{"formula": "PaOI", "sg": "R-3m, no. 166", "xc": "r²SCAN+rVV10", "conduction-band density-of-states effective mass [m₀]": 6.8, "effective density of states for electrons at T = 300 K [cm⁻³]": 4.4e+20, "energy difference from the first conduction band to the next with the same spin [eV]": 0.00, "m_h* [m₀]": 16, "effective hole mass for density of states calculations [m₀]": 15, "valence-band effective DOS at 300 K [cm⁻³]": 1.5e+21}
{"formula": "Li2MgZrTe4", "sg": "P2/m, no. 10", "xc": "r²SCAN+rVV10", "conduction-band density-of-states effective mass [m₀]": 0.58, "effective density of states for electrons at T = 300 K [cm⁻³]": 1.1e+19, "ΔE to next CB [eV]": 1.11, "m_h* [m₀]": 0.40, "effective hole mass for density of states calculations [m₀]": 1.0, "valence-band effective DOS at 300 K [cm⁻³]": 2.6e+19}